Task: estimate the r2SCAN+rVV10 result for a monolayer of Ga₂Se₂Te adopting the α-In₂Se₃ structure, layer sequence Se–Ga–Te–Ga–Se from top to bottom (in a form with both metals fourfold, on its own relaxed lattice) (remark: not checked against measurements; rough, as the gap is nearly or fully closed; the gap closes away from the polar form, so it's sensitive to the k-mesh; the polar form is unstable).
Answer: total-energy difference E − E(polar) -88.27 meV per 5-atom cell

Task: estimate the G₀W₀@r2SCAN + r2SCAN relaxation energies result for interstitial Pd in CaF2 [Fm-3m] (remark: a lower state may be missing; less sure for a partly filled d or f shell; the host's gap may be too narrow; not converged with the cell's size; not checked against measurements).
Answer: ε(1+/0) − Ev 6.91 eV and ε(0/2-) − Ev 9.21 eV

Task: estimate the HSE06 ΔSCF on r2SCAN+rVV10 geometries result for a Cl atom (in ClH3NSi; bonded to Si) of the adsorbed product of the step O-SiHCl2* + NH3 → O-SiHCl(NH2)* + HCl (earlier: SiHCl3 binds at O-H and loses Cl as HCl) on α-cristobalite SiO₂ (101) with silanol number αOH = 4.9 nm⁻² (single silanols) (at a coverage of 0.61/nm²) (remark: not checked against measurements; the product may have lower forms).
Answer: Cl 2p3/2 binding energy shift relative to Cl bonded to Si in gas-phase SiHCl₃ -0.60 eV

Task: estimate the RPBE + a Boltzmann size-effect model result for the Lu-Au-In compound Lu₂Au₂In [P4/mbm, tetragonal] (single-crystalline, (100) top surface, I ∥ [001], specularity parameter p = 0 at all surfaces) (remark: not checked against measurements; its bulk resistivity comes from a calculation that missed its lab check; the phonons aren't converged; the lattice has imaginary phonons at 295 K in one or more functionals).
Answer: electrical resistivity as a 5 nm thin film at 295 K 26.7 μΩ-cm, electrical resistivity as a 10 nm thin film at 295 K 24.9 μΩ-cm and electrical resistivity as a 20 nm thin film at 295 K 24.0 μΩ-cm

Task: estimate the harmonic transition-state theory on rev-vdW-DF2 result for H* release from Mo((CH₃)₃CN)2(N(CH₃)₂)2* to form Mo((CH₃)₃CN)2(CH₃NCH₂)(N(CH₃)₂)* on Mo(110) bearing a coadsorbed Si layer of 14.3 atoms per nm² (in-plane cell area 1.75 nm²) (remark: this method missed its lab check on clean surfaces' barriers).
Answer: log10 of the reaction probability per gas-surface collision at 300 °C -5.8

Q: What does RPBE on r2SCAN+rVV10 geometries give for a shorted capacitor of polar (Pca21) Hf0.5Zr0.5O2 (001) between W(110) electrodes (8 cation planes thick, ordered alloy, bcc W strained to fit the film, abrupt single-domain model, polarization counted from cubic fluorite, with W in place of all the outermost cations and 1 O added for each outermost cation at its top interface) (remark: not checked against measurements; such voltages were far off in lab checks, mostly with the wrong sign)?
A: The internal bias voltage at zero displacement field (top minus bottom electron barrier height) is 0.21 V.

Task: estimate the B3LYP-D4/C-PCM result for the second intermediate in the aqueous oxidation of the Ge-Si bond of Ge(OH)3-SiH3 (a cluster model of SiGe) by H2O2 with NH3 (3 further explicit waters, etchant at 1 mol/L, its parts already together, multistep oxidation; at this point: with the bond broken and nothing in its place).
Answer: germanium–silicon separation along the bond to the leaving group 4.597 Å

Q: What does RPBE//rev-vdW-DF2 give for Al(N(CH3)2) adsorbed on Al/Cu-terminated θ-CuAl2(101) (remark: the same calculation in rev-vdW-DF2 missed its lab check)?
A: The E_f (vs. Al(s), CH₄(g), NH₃(g), H₂(g)) is 1.88 eV.

Task: estimate the hybrid DFT (HSE06) result for the V_N–Ge_Al pair in AlN (aluminum nitride) (charge -3, spin 1/2, about Cs symmetry, nucleus: N with 4 Al at 1.80 to 2.14 Å, 3.0 Å from the atom with the most spin).
Answer: principal component of A(¹⁴N) with the smallest absolute value 3.84 MHz, ¹⁴N A-tensor eigenvalue of intermediate magnitude 3.85 MHz, A(¹⁴N) principal value (largest in magnitude) 7.09 MHz and core spin-polarisation contribution to the ¹⁴N Fermi contact term -0.92 MHz

Task: estimate the harmonic transition-state theory on RPBE//rev-vdW-DF2 result for the reaction Hf(CH3O)(MeCp)2* → Hf(CH3O)(MeCp)* + (MeCp)* on Hf/N-terminated HfN(100) (remark: only an estimate, as no saddle converged).
Answer: log10 of the forward rate constant in s⁻¹ at 200 °C 11.2, log10 of the forward rate constant in s⁻¹ at 300 °C 11.6, log10 of the forward rate constant in s⁻¹ at 400 °C 11.9 and log10(k_rev/s⁻¹) at 300 °C, per site at unit coverages 2.8

Task: estimate the r2SCAN + T-matrix and Boltzmann transport result for a Zr_In center in ZnInGaO₄ (indium gallium zinc oxide) [R3m, rhombohedral] (ordered host, 1×10²⁰ defects per cm³ in charge state +1, at 300 K, within the RTA, excluding free-carrier scattering) (remark: this method missed its lab check on dopants that give free carriers; the defect's scattering is probably a little low; the change in the bonds probably reaches beyond the atoms calculated; the real, disordered material conducts heat much less well).
Answer: phonon mean-free-path threshold below which 50% of heat conduction occurs 170 nm

Task: estimate the DD-PBE0 on HSE06 geometries result for a Ti_Hf center in HfSiO₄ (hafnium silicate) [I4₁/amd, tetragonal] (charge -2, spin 1, about Cs symmetry, nucleus: Ti with 8 O at 2.12 to 2.71 Å, part of the defect and with the most spin) (remark: not checked against measurements).
Answer: nuclear quadrupole coupling constant CQ of ⁴⁷Ti -42.2 MHz

Q: What does r2SCAN ΔSCF on r2SCAN+rVV10 geometries give for an O atom (bonded to 3 Co of the surface; one of 2 alike) of the adsorbed product of the step O2 → O* + O* (O2 dissociates at its O-O bond) on pristine cobalt (0001) substrate (at a coverage of 1.19/nm²) (remark: the product may have lower forms)?
A: The O 1s binding energy (referenced to the Fermi level, calibrated to one measured line) is 529.09 eV.

Task: estimate the DFT (r2SCAN) result for a Ga atom (bonded to 4 O; to 5 O without the defect; 3.49 Å from the defect) at an O vacancy (charge +2; the missing O was bonded to 2 In and 2 Ga; nearest metals Ga at 2.1 Å, In at 2.3 Å, Ga at 2.4 Å, In at 2.7 Å and Ga at 3.3 Å) in amorphous In-Ga-Zn-O (In:Ga:Zn = 2:3:1) (remark: such values missed their lab check; a learned potential made the glass).
Answer: ⁷¹Ga quadrupolar coupling constant C_Q -11.9 MHz and η (EFG) 0.62

Q: What does B2GP-PLYP-D3(BJ)//ωB97X-D3(BJ) give for the gas-phase dissociative ionization e⁻ + Pt(MeCp)HMe2 → PtHMe2⁺ + MeCp + 2 e⁻ (remark: not checked against measurements)?
A: The reaction threshold energy from thermochemistry at 0 K is 10.42 eV.

Q: What does PBEsol on HSE06 geometries give for an N dangling bond (backed by two Si) with added F (charge 0; 5.0 Å into the amorphous Si4O5N2 from the interface; nearest its centre are N at 0.7 Å, F at 0.7 Å and Si at 2.1 Å) in a stack of Si₄O₅N₂ on (001)-oriented Si (remark: atoms' shifts narrowly missed their lab check; one small model of the interface)?
A: The change in initial-state O 1s binding energy caused by the defect at one atom 3.6 Å from its centre is -0.10 eV, the change in initial-state O 1s binding energy caused by the defect at one atom 3.7 Å from its centre is 0.00 eV, the change in initial-state O 1s binding energy caused by the defect at one atom 4.0 Å from its centre is -0.01 eV, the change in initial-state Si 2p binding energy caused by the defect at one atom 4.0 Å from its centre is 0.01 eV and the change in initial-state O 1s binding energy caused by the defect at one atom 4.1 Å from its centre is 0.10 eV.